## Mn3SnAs in R-3m
MACE-MPA-0 (machine-learned potential) results
remark: not the ground state; doubtful: it relaxed to a cell whose proportions differ from the given one's by over 8%
elastic Debye temperature: 295.2 K

## CuTaO3 in R-3c
MACE-MPA-0 (machine-learned potential) results
elastic Debye temperature: 431.5 K

## VNiSi in F-43m
DFT-PBEsol results
elastic Debye temperature: 524.3 K

## GaB3As3Sb in Pmm2
MACE-MPA-0 (machine-learned potential) results
elastic Debye temperature: 379.3 K

## Mg6S2Se3Te in P3m1
DFT-PBEsol results
elastic Debye temperature: 248.5 K

## BaSrTa2O6 in Fm-3m
DFT-PBEsol results
elastic Debye temperature: 474.8 K

## Al2TaSbO8 in Cm
DFT-PBEsol results
elastic Debye temperature: 541.9 K

## fcc Co
DFT-PBE results
elastic Debye temperature: 496.7 K
measured: Debye temperature = 410 K (cubic)

## Co2ZrGa Heusler alloy
DFT (r2SCAN) results
elastic Debye temperature: 429.9 K

## wurtzite GaAs in P63mc
DFT (r2SCAN) results
elastic Debye temperature: 345.9 K
measured: GaAs (zincblende, F-43m): Debye temperature = 355 K

## anduoite (RuAs2)
DFT (LDA) results
elastic Debye temperature: 486.1 K

## In3P2As in Pmm2
GFN1-xTB (tight binding) results
elastic Debye temperature: 222.5 K

## In4GaBP6 in Cm
PET-OMAD-S (machine-learned potential) results
elastic Debye temperature: 337.1 K

## Zn2SeTe in P3m1
PET-OMat-S+D3(BJ) (machine-learned potential) results
elastic Debye temperature: 223.4 K

## CGeSi4 in Imm2
PET-MAD-S 1.6 (machine-learned potential) results
elastic Debye temperature: 584.6 K

## Ag6ZnSn in Pmm2
DFT-PBEsol results
elastic Debye temperature: 215.6 K

## wurtzite AlSb in P63mc
AM05 results
elastic Debye temperature: 284.4 K
measured: AlSb (F-43m): Debye temperature = 292 K

## CuAu-ordered InGaSb2 in P-4m2
DFT-PBE results
remark: doubtful: the k-mesh, or the interpolation on it, may be too coarse
elastic Debye temperature: 198.4 K

## InGaAlP3 in Imm2
GFN1-xTB (tight binding) results
elastic Debye temperature: 353.2 K

## In4As3Sb in Pmm2
DFT-PBEsol results
elastic Debye temperature: 222.0 K

## Sc2LuAlO6 in P-6m2
DFT-PBEsol results
elastic Debye temperature: 511.3 K

## InGa3Sb3As in Amm2
MACE-MPA-0 (machine-learned potential) results
elastic Debye temperature: 218.0 K

## SrAlGeH in P3m1
DFT-PBEsol results
elastic Debye temperature: 392.2 K

## ScAlO3 in Pm-3m
MACE-MPA-0 (machine-learned potential) results
elastic Debye temperature: 853.4 K